transition-state theory on PBEsol with r2SCAN+rVV10's prefactor gives a P adatom on Cu(110) (remark: the same calculation in r2SCAN+rVV10 missed its lab check on barriers) a rate per path of hopping in the second easiest direction (25 °C) of 8.2e-17 s⁻¹, a rate per path of hopping in the second easiest direction (100 °C) of 4.8e-11 s⁻¹, a rate per path of hopping in the second easiest direction (250 °C) of 0.00018 s⁻¹ and a rate per path of hopping in the second easiest direction (400 °C) of 0.78 s⁻¹. transition-state theory on r2SCAN+rVV10 predicts that a single In atom adsorbed on clean NiAl(110) (remark: this method missed its lab check on barriers; a lower route may have been missed) has a rate per path of hopping in the second easiest direction (25 °C) of 450000 s⁻¹, a rate per path of hopping in the second easiest direction (100 °C) of 8.6e+06 s⁻¹, a rate per path of hopping in the second easiest direction (250 °C) of 2.5e+08 s⁻¹ and a rate per path of hopping in the second easiest direction (400 °C) of 1.6e+09 s⁻¹. transition-state theory on RPBE with r2SCAN+rVV10's prefactor gives a single H adatom on clean NiSi(010) (Pnma setting with b as the shortest axis) (remark: the same calculation in r2SCAN+rVV10 missed its lab check on barriers; probably depends on the cell's size; the thin slab distorts; the surface is metastable, as it has a lower form) a rate per path of hopping in the second easiest direction (25 °C) of 27 s⁻¹, a rate per path of hopping in the second easiest direction (100 °C) of 6100 s⁻¹, a rate per path of hopping in the second easiest direction (250 °C) of 3e+06 s⁻¹ and a rate per path of hopping in the second easiest direction (400 °C) of 9.4e+07 s⁻¹. transition-state theory on PBEsol with r2SCAN+rVV10's prefactor gives a P adatom on W(100) (remark: the same calculation in r2SCAN+rVV10 missed its lab check on barriers) a rate per path of hopping in the second easiest direction (25 °C) of 8e-21 s⁻¹, a rate per path of hopping in the second easiest direction (100 °C) of 3.4e-14 s⁻¹, a rate per path of hopping in the second easiest direction (250 °C) of 1.2e-06 s⁻¹ and a rate per path of hopping in the second easiest direction (400 °C) of 0.019 s⁻¹. transition-state theory on RPBE with rev-vdW-DF2's prefactor gives a single Zr atom adsorbed on clean RuAl(110) (remark: the same calculation in r2SCAN+rVV10 missed its lab check on barriers) a rate per path of hopping in the second easiest direction (25 °C) of 3.6e-07 s⁻¹, a rate per path of hopping in the second easiest direction (100 °C) of 0.0024 s⁻¹, a rate per path of hopping in the second easiest direction (250 °C) of 53 s⁻¹ and a rate per path of hopping in the second easiest direction (400 °C) of 14000 s⁻¹. transition-state theory on PBEsol with r2SCAN+rVV10's prefactor gives In/Si(100)-p(2×2) (single adatom, clean surface with buckled dimers) (remark: the same calculation in r2SCAN+rVV10 missed its lab check on barriers; the search for paths was incomplete; a saddle lies slightly off the traced path) a rate per path of hopping in the second easiest direction (25 °C) of 340000 s⁻¹, a rate per path of hopping in the second easiest direction (100 °C) of 8.1e+06 s⁻¹, a rate per path of hopping in the second easiest direction (250 °C) of 3.1e+08 s⁻¹ and a rate per path of hopping in the second easiest direction (400 °C) of 2.3e+09 s⁻¹.